DFT results

amorphous Ta2O5 with 4.7 OH per nm², reaction O-H* + Ru(EtCp)(dmpd) → O-Ru(dmpd)* + EtCpH (Ru(EtCp)(dmpd) = (2,4-dimethylpentadienyl)(ethylcyclopentadienyl)ruthenium), 1.27 nm² cell; HSE06-D3(BJ)//r2SCAN+rVV10 (remark: r2SCAN+rVV10 missed its lab check on barriers; one patch of a glass that a learned potential made; the saddle may be that of another motion; the slab has a lower form); activation energy Ea referenced to the adsorbed state 1.64 eV; transition-state energy referenced to the reactants at infinite separation -0.04 eV
Cu (111), bare, reaction C5H7O2* + H2O → Hacac + OH* at a full inhibitor layer of acetylacetone (enol) (bound by Hacac → C5H7O2* + ½ H2; 2.7 per nm²), 1.48 nm² of surface per supercell; RPBE//r2SCAN+rVV10 (remark: r2SCAN+rVV10 missed its lab check on layers' densities and losses; from a constrained structure, not a true saddle; includes a rearrangement of the surface); activation energy Ea referenced to the adsorbed state 0.47 eV
F-terminated m-HfO2(-111) (18.3 F nm⁻²), ligand transfer F* + AlCl(CH3)2 → CH3* + AlFCl(CH3), which hands CH3 to a top Hf atom (originally bonded to 5 F and 3 O), periodic surface cell, 1.31 nm² in area; rev-vdW-DF2//r2SCAN+rVV10 (remark: r2SCAN+rVV10 missed its lab check on barriers; a higher saddle may lie on the way; other bonds change too; the barrier may be largely the molecule's release from another site; the starting site has a lower form; the surface is metastable, as it has a lower form); activation energy Ea, referenced to the adsorbed state 1.10 eV; energy of the TS referenced to the separated reactants -0.06 eV; reverse activation energy from the adsorbed products 0.68 eV; Ea,overall (largest rise from any state to a later one, incl. desorption) 1.55 eV
Si(001)-2x1:H, reaction GeH4(g) + H* → GeH3* + H2(g) (exchange with a surface group; the molecule's Ge atom gives one of its own H atoms to the leaving group, and takes the surface's) at a surface Ge atom next to Si, slab model with a 2.36 nm² lateral cell; ωB97M-V//r2SCAN+rVV10 with a CCSD(T) cluster correction (remark: not checked against measurements); Ea (relative to the adsorbed state) 2.24 eV; apparent barrier referenced to separated reactants 1.97 eV; reverse activation energy from the adsorbed products 2.44 eV; Ea,overall incl. desorption (largest energy increase from any state to a later one) 2.24 eV
W(110) with a terrace Cl density of 5.3 per nm², etch step *WO2Cl + *Cl → WO2Cl2(g) (the W is an adatom, and takes Cl from the terrace), periodic surface cell, 1.13 nm² in area; r2SCAN+rVV10 (remark: not checked against measurements; a higher saddle may lie on the way); Ea 1.11 eV; reverse activation energy from the adsorbed products 0.10 eV; Ea,overall (largest rise from any state to a later one, incl. desorption) 4.55 eV
β-Si3N4(0001) surface with 6.0 NH2 and 6.0 NH groups per nm², etch step (*N)2(*NH)SiF + HCOOH(g) → (*N)2SiF(OCHO)···*NH2 (HCOOH adding across the Si-N back bond (to *NH)), periodic surface cell, 1.50 nm² in area; RPBE//r2SCAN+rVV10 (remark: r2SCAN+rVV10 missed its lab check on barriers; a lower path may exist); activation energy Ea, referenced to the adsorbed state 1.38 eV; energy of the TS referenced to the separated reactants 1.25 eV; reverse barrier height referenced to an intermediate 0.38 eV
stepped silicon (001)-(2×1) surface, nonrebonded SB edge structure, all other surface sites capped by H, reaction GeH3* + H* → GeH2* + H2(g) (elimination from an adsorbed fragment; the group's H leaves with the other site's H) at two neighbouring atoms of a step's edge (Si-GeH3 and Si-H), slab model with a 4.73 nm² lateral cell; r2SCAN+rVV10 (remark: not checked against measurements); Ea 2.29 eV; Eb,rev from an intermediate state 0.19 eV
H-covered Ge(110), reaction SiHCl3(g) + H* → SiHCl2* + HCl(g) (exchange with a surface group; the two bonds swap partners) at a surface Ge atom, 1.36 nm² cell; r2SCAN+rVV10 (remark: not checked against measurements); Ea (relative to the adsorbed state) 2.20 eV; apparent barrier referenced to separated reactants 1.93 eV; reverse activation energy from the adsorbed products 1.51 eV; Ea,overall incl. desorption (largest energy increase from any state to a later one) 2.20 eV
α-cristobalite SiO2(101) with 4.9 single Si-OH groups per nm², reaction O-SiH2(NEt2)* + H2O + H2O → O-SiH2(OH)* + HNEt2 + H2O (co-reactant's ligand exchange; following O-H* + SiH2(NEt2)2 → O-SiH2(NEt2)* + HNEt2; the grafted Si is bonded to one O of the surface), slab model with a 1.63 nm² lateral cell; HSE06-D3(BJ)//r2SCAN+rVV10 (remark: r2SCAN+rVV10 missed its lab check on barriers; a higher saddle may lie on the way); Ea (relative to the adsorbed state) 1.13 eV; apparent barrier referenced to separated reactants 0.02 eV; Eb,rev from an intermediate state 1.07 eV
bare C54-TiSi2(001), reaction Si(nPr)(OMe)3 → Si(nPr)(OMe)2* + OMe* (Si(nPr)(OMe)3 = trimethoxy(propyl)silane), 1.57 nm² cell; rev-vdW-DF2//r2SCAN+rVV10 (remark: r2SCAN+rVV10 missed its lab check on barriers; a lower, reacted state exists; includes a rearrangement of the surface; the slab has a lower form); activation energy Ea referenced to the adsorbed state -0.04 eV
wurtzite CoO(0001) with 5.7 bridging OH per nm² (a model of cobalt's native oxide), reaction RuCp2 → Ru(C5H5)* + C5H5* (RuCp2 = bis(cyclopentadienyl)ruthenium), 1.40 nm² cell; HSE06-D3(BJ)//r2SCAN+rVV10 (remark: r2SCAN+rVV10 missed its lab check on barriers; a lower path may exist; the saddle covers only part of the step); activation energy Ea referenced to the adsorbed state 2.45 eV; transition-state energy referenced to the reactants at infinite separation 1.68 eV
clean TiN(100), reaction C2H3O2* + H2O → AcOH + OH* at a full inhibitor layer of acetic acid (bound by AcOH → C2H3O2* + ½ H2; 5.6 per nm²), 1.78 nm² of surface per supercell; r2SCAN+rVV10 (remark: this method missed its lab check on layers' densities and losses; a higher saddle may lie on the way; the saddle may be that of another motion; the top comes before the co-reactant splits); activation energy Ea referenced to the adsorbed state 1.35 eV; transition-state energy referenced to the reactants at infinite separation 0.61 eV
hydroxylated monoclinic ZrO2(-111), with 4.5 bridging OH per nm², reaction O-H* + InMe3 → O-InMe2* + CH4 (first ligand exchange), 1.33 nm² cell; RPBE//r2SCAN+rVV10 (remark: r2SCAN+rVV10 missed its lab check on barriers); forward barrier from the adsorbed state 0.47 eV; E(TS) − E(separated reactants) 0.57 eV; reverse activation energy relative to the adsorbed products 1.74 eV; overall ΔE‡ including the desorption step (greatest rise from any state to any that follows it) 0.57 eV
native-oxide model for ruthenium consisting of a disordered RuO2 layer on Ru(0001) with 3.8 OH per square nanometre, reaction O-H* + Hf(NMe2)4 → O-Hf(NMe2)3* + HNMe2 (Hf(NMe2)4 = tetrakis(dimethylamido)hafnium), 1.57 nm² of surface per supercell; optB88-vdW//r2SCAN+rVV10 (remark: r2SCAN+rVV10 missed its lab check on barriers; a structure isn't fully relaxed; includes a change of the surface's moments; includes a rearrangement of the surface; its electronic state is in doubt; one patch of a glass that a learned potential made); activation energy Ea referenced to the adsorbed state 0.17 eV
amorphous MgSiO3 network, reaction Si-O + H2O → Si-OH + H-O of one molecule with one Si-O bond, for cleavage of one typical 1.61 Å bond between the Si under attack (bound to 4 O) and the departing O (bound to 1 Si and 3 Mg, at 82°, 99° and 113° to that bond); r2SCAN on r2SCAN+rVV10 geometries (remark: barely checked against measurements; a learned potential made the glass; other bonds change too; probably about 0.2 eV too low, to judge by coupled cluster on molecules; the search is unsure in glasses with a metal; includes the molecule's move from another atom, where it may react more easily; the attacked bond doesn't fully break); activation energy Ea from the lowest-energy pre-reaction state at the bond 1.41 eV
hydroxylated anatase-phase TiO2(001) at a terminal OH density of 4.7 nm⁻², etch step *Ti + *OH + HF(g) + H2O(g) → *Ti-F + H2O(g) + H2O(g) (HF turning OH into H2O, with H2O as the proton's relay), periodic surface cell, 1.28 nm² in area; ωB97M-V//r2SCAN+rVV10 (remark: not checked against measurements); activation energy Ea, referenced to the adsorbed state 0.55 eV; energy of the TS referenced to the separated reactants -0.74 eV
amorphous MoO3 with 4.1 × 10¹⁴ OH/cm² (model of Mo native oxide), reaction Mo(CO)6 → Mo(CO)5* + CO, 1.46 nm² of surface per supercell; optB88-vdW//r2SCAN+rVV10 (remark: r2SCAN+rVV10 missed its lab check on barriers; from a constrained structure, not a true saddle; one patch of a glass that a learned potential made); activation energy Ea referenced to the adsorbed state 1.27 eV; transition-state energy referenced to the reactants at infinite separation 0.41 eV
bare WC(0001), ending in W, reaction Hf(NMe2)4 → Hf(NMe2)3* + NMe2* (Hf(NMe2)4 = tetrakis(dimethylamido)hafnium), 0.88 nm² of surface per supercell; r2SCAN+rVV10 (remark: this method missed its lab check on barriers; crowded by its periodic images); activation energy Ea referenced to the adsorbed state 0.94 eV; transition-state energy referenced to the reactants at infinite separation -3.04 eV
clean NiO(100), ligand transfer O* + Hhfac → O-H* + hfac*, which hands hfac to a top Ni atom (originally bonded to 5 O), periodic surface cell, 1.38 nm² in area; r2SCAN+rVV10 (remark: not checked against measurements; no saddle was found; the barrier from the intact adsorbed state is unknown); energy barrier from the start of the reaction path 0.00 eV
unterminated amorphous InGaZnO4, reaction HfCl3* → HfCl2* + Cl* (further dissociation; following HfCl4 → HfCl3* + Cl*; the grafted Hf is bonded to three O of the surface), simulation box cross-sectional area: 1.16 nm2; rev-vdW-DF2//r2SCAN+rVV10 (remark: not checked against measurements; one patch of a glass that a learned potential made; other bonds change too); Ea 0.34 eV; reverse barrier 0.03 eV
clean NiSi(010) (Pnma setting, b the shortest axis), etch step NF3(g) → F (on 1 Si) + NF2 (on 1 Si) (NF3 breaking its N-F bond), periodic surface cell, 1.13 nm² in area; RPBE//r2SCAN+rVV10 (remark: not checked against measurements; the surface is metastable, as it has a lower form); activation energy Ea, referenced to the adsorbed state 0.09 eV; energy of the TS referenced to the separated reactants 0.37 eV; reverse barrier 4.00 eV; largest cumulative energy rise between any state and a later one on the reaction pathway 0.37 eV
4H-SiC(000-1), otherwise H-terminated, reaction H(g) + CH3* → CH2* + H2(g) (abstraction by a radical) at a surface C atom, next to an H-covered C atom, in-plane cell area 0.98 nm²; ωB97M-V//r2SCAN+rVV10 (remark: r2SCAN+rVV10 missed its lab check on barriers); Ea (relative to the adsorbed state) 0.31 eV; apparent barrier referenced to separated reactants 0.34 eV; reverse activation energy from the adsorbed products 0.66 eV; Ea,overall incl. desorption (largest energy increase from any state to a later one) 0.34 eV
Mo (110), bare, reaction C5H14NSi* + H2O → SiMe3(NMe2) + OH* at a full inhibitor layer of (dimethylamino)trimethylsilane (bound by SiMe3(NMe2) → SiC5H14N* + ½ H2; 2.0 per nm²), 1.54 nm² of surface per supercell; optB88-vdW//r2SCAN+rVV10 (remark: r2SCAN+rVV10 missed its lab check on layers' densities and losses; includes a rearrangement of the surface); activation energy Ea referenced to the adsorbed state 0.45 eV
bare In0.5Ga0.5As(110), etch step *AsH2 + *AsH → *As + AsH3(g) (AsH3 forming from AsH2 and a neighbouring AsH; once the site has reacted with 3 HF), 1.46 nm² cell; HSE06-D3(BJ)//r2SCAN+rVV10 (remark: not checked against measurements; a higher saddle may lie on the way; the alloy is an ordered stand-in; the initial surface may have a lower form; the saddle covers only a later part of the step); Ea 0.93 eV
hydroxylated wurtzite ZnO(0001) surface with a bridging OH density of 5.6 nm⁻², reaction O-H* + ZnEt2 → O-ZnEt* + C2H6 (first ligand exchange), slab model with a 1.08 nm² lateral cell; HSE06-D3(BJ)//r2SCAN+rVV10 (remark: r2SCAN+rVV10 missed its lab check on barriers; a barrierless path may exist; a higher saddle may lie on the way; the polar slab has an unscreened field); transition-state energy relative to an intermediate 1.21 eV; apparent barrier referenced to separated reactants -0.92 eV; reverse activation energy from the adsorbed products 0.98 eV
hydroxylated (0001) surface of hexagonal La2O3 with 10.0 OH groups per nm², reaction O-H* + AlMe2(OiPr) → O-AlMe(OiPr)* + CH4 (first ligand exchange), slab model with a 1.20 nm² lateral cell; r2SCAN+rVV10 (remark: this method missed its lab check on barriers; a higher saddle may lie on the way); Ea (relative to the adsorbed state) 0.83 eV; apparent barrier referenced to separated reactants -2.13 eV; reverse activation energy from the adsorbed products 1.76 eV
bare (1-102) surface of α-Al2O3, etch step HF(g) → F (on 1 Al) + H (on 1 O) (HF splitting its H-F bond, starting over Al and O), simulation box with 1.22 nm² in-plane area; r2SCAN+rVV10 (remark: not checked against measurements; no saddle was found); activation energy Ea referenced to the path's starting point 0.00 eV
AlF3 in amorphous form, ligand transfer F* + AlCl(CH3)2 → CH3* + AlFCl(CH3), which hands CH3 to a top Al atom (originally bonded to 5 F), periodic surface cell, 1.39 nm² in area; RPBE//r2SCAN+rVV10 (remark: r2SCAN+rVV10 missed its lab check on barriers; a higher saddle may lie on the way; one site of one small amorphous model; the barrier may be largely the molecule's release from another site); activation energy Ea, referenced to the adsorbed state 1.21 eV; energy of the TS referenced to the separated reactants 0.16 eV; reverse activation energy from the adsorbed products 1.02 eV; Ea,overall (largest rise from any state to a later one, incl. desorption) 1.21 eV
fluorinated β-Ga2O3 (010) surface with an F coverage of 11.6 nm⁻², ligand transfer F* + TiCl4 → Cl* + TiFCl3, which hands Cl to a top Ga atom (originally bonded to 3 F and 2 O; already with 1 Cl in place of as many F), periodic surface cell, 1.37 nm² in area; r2SCAN+rVV10 (remark: this method missed its lab check on barriers; a higher saddle may lie on the way; a lower path may exist; the surface is metastable, as it has a lower form); activation energy Ea, referenced to the adsorbed state 0.63 eV; energy of the TS referenced to the separated reactants -0.63 eV; reverse activation energy from the adsorbed products 0.79 eV
H-passivated GaP(001) with a 2×2 reconstruction, reaction InCH3(g) + H* → InH(CH3)* (insertion in a surface bond) at a surface P atom, one H per dimer, 1.18 nm² cell; r2SCAN+rVV10 (remark: not checked against measurements); Ea (relative to the adsorbed state) 0.53 eV; apparent barrier referenced to separated reactants -0.17 eV; reverse barrier 1.15 eV; max(Ej − Ei) over all states i and later states j of the reaction path 0.53 eV
clean GaN(10-10), reaction AlCl3(g) → AlCl2* + Cl* (dissociative adsorption; AlCl2 goes to the N atom and Cl to the Ga atom) at two top atoms that surface each other across a trough (bare Ga and bare N), 1.32 nm² cell; rev-vdW-DF2//r2SCAN+rVV10 (remark: r2SCAN+rVV10 missed its lab check on barriers); Ea (relative to the adsorbed state) 0.23 eV; apparent barrier referenced to separated reactants -2.82 eV; Eb,rev from an intermediate state 0.16 eV
clean germanium (001) surface with a 2×1 reconstruction, reaction C (adatom) + Ge (top layer) → C (top layer) + Ge (adatom) (an adatom's exchange into the top layer), slab model with a 2.56 nm² lateral cell; HSE06-D3(BJ)//r2SCAN+rVV10 (remark: not checked against measurements; its electronic state is in doubt); transition-state energy relative to an intermediate 0.29 eV; Eb,rev from an intermediate state 0.83 eV; max(Ej − Ei) over all states i and later states j of the reaction path 0.29 eV